Within r2SCAN+rVV10, cubic Al3Co (Pm-3m, cubic) is found to have a N(E) within ~0.4 eV of EF of 0.342 states/eV per atom.
Within PW91, lithium substituting for copper in trigonal CuNiCo (P3m1, trigonal) (with 25% lithium) is found to have a N(E) within ~0.4 eV of EF of 1.044 states/eV per atom, a spin polarisation near the Fermi level of -61.29 %, a net spin magnetisation per cell of 8.165 μ_B and a maximum spin magnetic moment on a single atom of 1.597 μ_B.
A neutral missing platinum atom (next to 6 Te) in trigonal PtSTe (P-3m1, trigonal) (supercell of 24 atoms) was studied in r2SCAN+D3(BJ), where its N(E) within ~0.4 eV of EF equals 0.235 states/eV per atom.
hexagonal Zr3O (P6_322, hexagonal) was studied in DFT (LDA), where its N(E) within ~0.4 eV of EF equals 0.717 states/eV per atom.
Within r2SCAN+D3(BJ)+SOC, triclinic W3Nb5Se8S8 (P1, triclinic) (remark: doubtful) is found to have a N(E) within ~0.4 eV of EF of 0.433 states/eV per atom.
Within optB88-vdW, a neutral indium-on-lithium antisite defect in cubic InLuLi2 (Fm-3m, cubic) (supercell of 32 atoms) is found to have a N(E) within ~0.4 eV of EF of 0.274 states/eV per atom.
orthorhombic AgAu2Pd3 (Amm2, orthorhombic) was studied in DFT-PBEsol, where its N(E) within ~0.4 eV of EF equals 0.597 states/eV per atom.
HfVSi4 (Pm) was studied in DFT-PBE, where its N(E) within ~0.4 eV of EF equals 0.543 states/eV per atom.